DFT results

optB88-vdW//rev-vdW-DF2 run on SiHOH* dissociation into OH* and SiH* on Mo(110) (remark: not checked against measurements) finished: reaction energy (each species adsorbed separately) = -0.35 eV
r²SCAN+rVV10//rev-vdW-DF2 run on reaction Hf(N(CH3)2)2(NH3)* → Hf(N(CH3)2)(NH3)* + N(CH3)2* on Hf/N-terminated HfN(100) (remark: this method puts whole depositions too far uphill; the program warned about an electronic state) finished: reaction energy (each species adsorbed separately) = 1.18 eV
RPBE//r²SCAN+rVV10 run on bare Cu(111), reaction MeSO3H → O3SMe* + H* (by O-H scission; MeSO3H = methanesulfonic acid), 0.88 nm² cell (remark: not checked against measurements) finished: reaction energy (from the separated reactants to the adsorbed products, with the surface annealed) = 0.00 eV
rev-vdW-DF2//r²SCAN+rVV10 run on α-cristobalite SiO₂(101) at a single-silanol coverage of 4.9 groups/nm², etch step (*O)3Sn(OH) + HF(g) → (*O)3SnF + H2O(g) (HF replacing OH; Sn in place of the reacting Si atom), simulation cell of 1.63 nm² (remark: not checked against measurements) finished: reaction energy (from the separated reactants to the separated products) = -0.07 eV, reaction energy (from the separated reactants to the adsorbed products, before desorption) = -0.75 eV, desorption energy of the gaseous product = 0.68 eV
r²SCAN+rVV10//rev-vdW-DF2 run on the reaction BC* → B* + C* on Rh(211) (remark: not checked against measurements; the slab's lower magnetic state isn't used) finished: reaction energy (each species adsorbed separately) = -0.92 eV
rev-vdW-DF2//r²SCAN+rVV10 run on amorphous Al₂O₃ with 7.2×10¹⁴ OH/cm², reaction O-H* + MoO2Cl2 → O-MoO2Cl* + HCl at a full inhibitor layer of methanethiol (bound by MeSH + OH* → CH3S* + H2O; 4.5 per nm²), less one molecule per cell,, A = 1.11 nm² per cell (remark: not checked against measurements; one patch of a glass that a learned potential made; the slab has a lower form) finished: reaction energy (from the separated reactants to the adsorbed products) = -0.67 eV
optB88-vdW//r²SCAN+rVV10 run on amorphous InGaZnO4 with 6.9 OH per nm², reaction Ru(EtCp)2 → Ru(EtCp)* + EtCp* (Ru(EtCp)2 = bis(ethylcyclopentadienyl)ruthenium), 1.16 nm² cell (remark: not checked against measurements; one patch of a glass that a learned potential made; the slab has a lower form) finished: reaction energy (from the separated reactants to the adsorbed products) = 0.39 eV
rev-vdW-DF2 run on decomposition of adsorbed SiBrCl₂ to adsorbed SiCl₂ and adsorbed Br on the silicon-terminated (10-11) face of hexagonal MoSi₂ (remark: not checked against measurements; the surface itself rearranges) finished: reaction energy (each species adsorbed separately) = -0.96 eV
r²SCAN+rVV10//rev-vdW-DF2 run on CH₃N* dissociation to CH₂N* + H* over the Ru/Si-terminated CsCl-type RuSi(110) slab (remark: not checked against measurements) finished: reaction energy (each species adsorbed separately) = 0.21 eV
optB88-vdW//rev-vdW-DF2 run on surface reaction Mo(NH)Cl₃(ads) → Mo(NH)Cl₂(ads) + Cl(ads) on the Mo/N-terminated (001) plane of β-Mo₂N (remark: this method puts whole depositions too far uphill; the program warned about an electronic state) finished: reaction energy (each species adsorbed separately) = 0.19 eV
rev-vdW-DF2 run on chain-C6(ad) → CCCC(ad) + C2(ad) on the Al–Ir termination of IrAl(110), chain-C6: a chain of bare carbon atoms (remark: not checked against measurements) finished: reaction energy (each species adsorbed separately) = -0.27 eV
optB88-vdW//r²SCAN+rVV10 run on clean Ru(0001), reaction HfCpCl3 → Hf(C5H5)Cl2* + Cl* (HfCpCl3 = trichloro(cyclopentadienyl)hafnium) at a full inhibitor layer of acetylacetone (enol) (bound by Hacac → C5H7O2* + ½ H2; 2.5 per nm²), less one molecule per cell,, A = 1.57 nm² per cell (remark: not checked against measurements; the inhibitors move aside, over an unknown barrier) finished: reaction energy (from the separated reactants to the adsorbed products) = -1.75 eV